Calculated properties

With HSE12s, we obtain for an ultrathin sheet of Br2 Cd1 (space group R-3m) (1 layer) (remark: doubtful) an orientationally averaged effective hole mass (harmonic average) of 1.006 mₑ.
Calculations on β-NiAl with r2SCAN meta-GGA yield a unit-cell parameter a of 2.864 Å. As measured, NiAl (Pm-3m) has a = 2.886 Å (CsCl type (B2)).
With r2SCAN meta-GGA, we obtain for Sc substituting for Ga in α-AgGaO2 (space group R-3m) (1 in 7) a unit-cell parameter a of 3.013 Å, a unit-cell parameter c of 18.64 Å, a mean dopant-site bond length (CN = 6) of 2.097 Å and a ΔV/V (per-atom volumes) of 2.070 %.
Calculations on an ultrathin sheet of S1 Ta2 (space group P4/nmm) (1 layer) with r²SCAN+SOC (remark: doubtful: it includes the strain energy of another functional's geometry) yield an enthalpy of formation of -0.7 eV/atom.